Task: estimate the optB88-vdW result for tetragonal LaFeGe3 (space group I4mm).
Answer: near-Fermi-level density of states (DOS, window half-width ≈ 0.2 eV) 0.510 states/eV per atom

Q: What does PET-MAD-S 1.6+D3(BJ) (machine-learned potential) give for tetragonal K2AlH5 (space group P4/mmm) (remark: without LO-TO splitting)?
A: The maximum zone-center phonon frequency (no LO-TO splitting) is 1552 cm⁻¹.

Q: What does LAK give for tetragonal CaPd2P2 (space group P4/mmm)?
A: The volume per atom is 17.6 Å^3/atom.

Q: What does LDA give for orthorhombic V2CuGa (space group Pmmm)?
A: The near-Fermi-level density of states (DOS, window half-width ≈ 0.2 eV) is 0.873 states/eV per atom and the Fermi velocity averaged over the Fermi surface is 2.907 10⁵ m/s.

Q: What does SevenNet-0 (machine-learned potential) give for rhombohedral Al5P3NSb (space group R3m)?
A: The volume per atom is 19.9 Å^3/atom.

Task: estimate the PET-OMAD-S (machine-learned potential) result for Ir4Ga4AlB (space group C2/m).
Answer: lowest optical phonon frequency at Γ (imaginary shown as negative) 18.39 cm⁻¹

Q: What does HSE06+D3(BJ) give for hexagonal vanadium ditelluride (VTe2) (space group P6_3mc) (remark: doubtful)?
A: The heat of formation is -0.49 eV atom⁻¹.

Q: What does r2SCAN-L give for trigonal SnGe2STe2 (space group P3m1)?
A: The volume per atom is 27.7 Å^3/atom.